Calculated properties

crystal, space group, system, functional, lattice thermal conductivity within one 100 nm grain (a) [W/(m K)], lattice thermal conductivity within one 100 nm grain (b) [W/(m K)], lattice thermal conductivity within one 100 nm grain (c) [W/(m K)]
ZrLi2TeO6, R3, temperature: 600 K, r2SCAN meta-GGA, 3.1, 3.1, 3.3
Y2SrSi3O10, P-1, temperature: 600 K, r2SCAN meta-GGA, 1.8, 1.6, 1.7
InFeLa3S7, P63, temperature: 300 K, r2SCAN meta-GGA, 0.62, 0.62, 0.91
TiInCoS3, P21/m, temperature: 300 K, r²SCAN+rVV10, 0.44, 2.5, 0.59